Computed values

rupture of the Si–N linkage of Si(NH₂)₃–NHSi(OH)₃ (a molecular model of silicon nitride) by HF and H₃O⁺ acting together in water, reactants plus 3 explicit H2O, preformed etchant complex conc. 1 M, associative mechanism by r²SCAN-D4/SMD//B3LYP-D4 (remark: this method missed its lab check) → ΔG$_{RC}$ relative to isolated reactants (T = 25 °C) -37.0 kJ/mol, Gibbs free energy change at 25 °C from the separated reactants to transition state 1 (Si-F bond-forming step) -26.9 kJ/mol, ΔG(INT1, adduct) at 25 °C relative to separated reactants -118.4 kJ/mol, Gibbs energy at 25 °C of the second transition state, where the silicon–oxygen bond forms, referenced to infinitely separated reactants -66.4 kJ/mol, Gibbs free energy of the second intermediate (adduct) relative to the separated reactants at 25 °C -84.0 kJ/mol, Gibbs energy of the third reaction intermediate (adduct) minus the summed Gibbs energies of the individual reactants at 25 °C -100.6 kJ/mol
the aqueous cleavage of the Si-O bond of Si(OH)3-OSiH3 (a cluster model of SiO2) by acetic acid, 3 further explicit waters, etchant at 1 mol/L, associative path by PBE0-D3(BJ)/SMD//B3LYP-D4 (remark: this method missed its lab check) → ΔG$_{RC}$ relative to isolated reactants (T = 25 °C) 10.8 kJ/mol, Gibbs free energy change at 25 °C from the separated reactants to transition state 1 (Si-O bond-forming step) 73.5 kJ/mol, Gibbs energy of the addition intermediate at 25 °C measured from the isolated reactants 68.1 kJ/mol, G$_{rel}$ of the product complex (25 °C, reference: infinitely separated reactants) 45.1 kJ/mol
the aqueous cleavage of the Zn-O bond of Zn(OH)(H2O)2-OZn(OH)(H2O)2 (a cluster model of an oxide of In, Ga, Zn or Sn, such as IGZO or ITO) by HF, 3 further explicit waters, etchant at 1 mol/L, a path on which the metal first binds the new group by LC-ωPBE-D3(BJ)/SMD//B3LYP-D4 (remark: this method missed its lab check; includes the metal's uptake of water; the metal may hold too few waters; forms with a further bridge, which can be much lower, were left out) → ΔG$_{RC}$ relative to isolated reactants (T = 25 °C) -31.0 kJ/mol, Gibbs free energy change at 25 °C from the separated reactants to transition state 1 (Zn-F bond-forming step) -17.7 kJ/mol, G$_{rel}$ of the intermediate after coordination of a new non-water ligand to the metal and before bond cleavage (25 °C, reference: separated reactants) -33.4 kJ/mol, G(TS2) − G(separated reactants) for the Zn–O bond-breaking step at 25 °C 6.7 kJ/mol, G$_{rel}$ of the product complex (25 °C, reference: infinitely separated reactants) -25.0 kJ/mol
the aqueous cleavage of the Si-N bond of SiF3-N(SiH3)2 (a cluster model of silicon nitride) by HO2⁻ (keeping its O-O bond), 3 further explicit waters, etchant at 1 mol/L, associative path by ωB97M-V/C-PCM//B3LYP-D4 (remark: this method missed its lab check) → ΔG$_{RC}$ relative to isolated reactants (T = 25 °C) 24.9 kJ/mol, ΔG(INT1, adduct) at 25 °C relative to separated reactants -64.0 kJ/mol, Gibbs energy at 25 °C of the second transition state, where the silicon–oxygen bond forms, referenced to infinitely separated reactants -35.1 kJ/mol, Gibbs free energy of the second intermediate (adduct) relative to the separated reactants at 25 °C -40.7 kJ/mol, ΔG(separated reactants → TS3) at 25 °C with 4 H transfers in TS3 1.2 kJ/mol, Gibbs energy of the third reaction intermediate (adduct) minus the summed Gibbs energies of the individual reactants at 25 °C -59.3 kJ/mol
reaction in water in which HO$_{2}$⁻ oxidizes the Ge-H bond of Ge(SiH$_{3}$)$_{3}$-H (a molecular model of SiGe), concerted oxidation with 3 additional explicit waters, etchant concentration 1 mol L⁻¹ by ωB97M-V/C-PCM//B3LYP-D4 (remark: this method missed its lab check) → ΔG$_{RC}$ relative to isolated reactants (T = 25 °C) 24.4 kJ/mol, G$_{rel}$ of the product complex (25 °C, reference: infinitely separated reactants) -323.8 kJ/mol
the aqueous cleavage of the Si-O bond of Si(CH2SiH3)(OH)2-OSiH3 (a cluster model of a low-k film or a silane's monolayer) by H3PO4, 3 further explicit waters, etchant at 1 mol/L, associative path by ωB97M-V/C-PCM//B3LYP-D4 (remark: this method missed its lab check) → ΔG$_{RC}$ relative to isolated reactants (T = 25 °C) 13.1 kJ/mol, Gibbs free energy change at 25 °C from the separated reactants to transition state 1 (Si-O bond-forming step) 55.5 kJ/mol, ΔG(INT1, adduct) at 25 °C relative to separated reactants 53.0 kJ/mol, ΔG of TS2 vs. separated reactants (H transfer, 25 °C) 67.4 kJ/mol, Gibbs free energy of the second intermediate (adduct) relative to the separated reactants at 25 °C 57.1 kJ/mol, G$_{rel}$ of TS3 (breaking Si···O bond, 2 H transfers, zero at separated reactants, 25 °C) 88.9 kJ/mol
rupture of the Si–O bond of the HSQ model compound SiH(OH)$_{2}$–OSiH$_{3}$ by the F⁻ anion in aqueous media, associative attack at 1 molar etchant, with 3 more water molecules included explicitly by PBE0-D3(BJ)/SMD//B3LYP-D4 (remark: this method missed its lab check) → ΔG$_{RC}$ relative to isolated reactants (T = 25 °C) 11.8 kJ/mol, Gibbs free energy change at 25 °C from the separated reactants to transition state 1 (Si-F bond-forming step) 39.0 kJ/mol, Gibbs energy of the addition intermediate at 25 °C measured from the isolated reactants 25.9 kJ/mol, G(TS2) − G(separated reactants) for the Si–O bond-breaking step at 25 °C 51.6 kJ/mol, G$_{rel}$ of the product complex (25 °C, reference: infinitely separated reactants) 28.5 kJ/mol
Sn–N bond scission in Sn(OH)$_{3}$-NHSn(OH)$_{3}$ (oxidized Sn nitride surface cluster) by aqueous H$_{2}$O$_{2}$ with retention of the O–O bond, 3 additional explicit waters, etchant concentration 1 mol/L, via initial coordination of the entering group to the metal by LC-ωPBE-D3(BJ)/SMD//B3LYP-D4 (remark: this method missed its lab check; includes the metal's uptake of water; the metal may hold too few waters; forms with a further bridge, which can be much lower, were left out) → ΔG$_{RC}$ relative to isolated reactants (T = 25 °C) -90.8 kJ/mol, Gibbs energy of the first transition state relative to the separated reactants (Sn-O forms, Sn-O breaks and H transfer, 25 °C) 17.4 kJ/mol, G$_{rel}$ of the intermediate after coordination of a new non-water ligand to the metal and before bond cleavage (25 °C, reference: separated reactants) -77.4 kJ/mol, G(TS2) − G(separated reactants) for the Sn–N bond-breaking step at 25 °C -18.8 kJ/mol, G$_{rel}$ of the product complex (25 °C, reference: infinitely separated reactants) -79.9 kJ/mol